First-principles data

When [SnI(H2O)5]⁺ in aqueous solution (pentagonal pyramidal, singlet) is calculated with B3LYP-D4/C-PCM with no outer waters (remark: a structure keeps a stray imaginary mode), the bond distance R(Sn–I) is 2.928 Å, the min. Sn–water bond length is 2.538 Å and the longest Sn–O(aqua) distance is 2.744 Å.